Calculated properties

tetragonal Pt5 Ti3 (No. 123), neutral platinum vacancy (V$_{\mathrm{Pt}}$) (next to 5 Pt and 5 Ti), 32-atom simulation cell by rSCAN → electronic density of states near the Fermi level (within about 0.4 eV) 0.591 states/eV per atom
orthorhombic Ag1 La2 P4 Pd3 (No. 21), platinum substitutional on palladium (Pt$_{\mathrm{Pd}}$) (4-fold site), site fraction 1/9 by HSE06 hybrid DFT → electronic density of states near the Fermi level (within about 0.4 eV) 0.261 states/eV per atom
orthorhombic Ir1 Mo3 Ta4 (No. 47) by DFT (PBEsol) (remark: doubtful: the average over energy may be far from the value at the Fermi level itself, and can even change the other way) → electronic density of states near the Fermi level (within about 0.4 eV) 0.545 states/eV per atom
tetragonal Au4 Ca1 Pd2 (No. 139) by DFT (PBEsol) → electronic density of states near the Fermi level (within about 0.4 eV) 0.385 states/eV per atom, G$_{VRH}$ 40.56 GPa, modulus of elasticity (Hill average) 110.7 GPa, single-crystal elastic constant C11 179.9 GPa, single-crystal elastic constant C12 132.9 GPa, single-crystal elastic constant C13 94.48 GPa
monoclinic C1 Ge5 Si2 (No. 6), aluminum substitutional on germanium (Al$_{\mathrm{Ge}}$) (site 4 of 5), 10% Al substitution by r2SCAN+D3(BJ)-ATM → electronic density of states near the Fermi level (within about 0.4 eV) 0.171 states/eV per atom
monoclinic Cu8 In3 Mg1 (No. 8), germanium substitutional on indium (Ge$_{\mathrm{In}}$) (next to 12 Cu, 1 In and 3 Mg), site fraction 1/9 by HISS → electronic density of states near the Fermi level (within about 0.4 eV) 0.261 states/eV per atom
ZrNiAuAl (P-6m2), Pd substituting for Ni, 1 in 8 by r2SCAN meta-GGA → electronic density of states near the Fermi level (within about 0.4 eV) 0.429 states/eV per atom
monoclinic Cu1 Ga2 In2 O8 Zn1 (No. 6) by DFT (PBEsol) → electronic density of states near the Fermi level (within about 0.4 eV) 0.166 states/eV per atom, spin polarization near E$_F$ -80.60 %, maximum spin magnetic moment on a single atom 0.611 μ_B, mixing energy relative to InGaZnO$_4$ and InGaCuO$_4$ in the R3m structure 10.67 meV/atom
L12 TaCo$_3$ (No. 221), calcium substitutional on tantalum (Ca$_{\mathrm{Ta}}$), site fraction 1/8 by DFT (PBEsol) → electronic density of states near the Fermi level (within about 0.4 eV) 1.243 states/eV per atom
cubic ordered Ta$_{0.75}$Nb$_{0.25}$Co$_2$Ga (No. 221) by BEEF-vdW → electronic density of states near the Fermi level (within about 0.4 eV) 0.423 states/eV per atom, spin polarization near E$_F$ 20.01 %, maximum spin magnetic moment on a single atom 1.007 μ_B
monoclinic Pt1 Si2 Y1 (No. 11) by SCAN+rVV10 → electronic density of states near the Fermi level (within about 0.4 eV) 0.308 states/eV per atom
rhombohedral Nb1 Ta3 V3 (No. 148) by r2SCAN+SOC → electronic density of states near the Fermi level (within about 0.4 eV) 1.491 states/eV per atom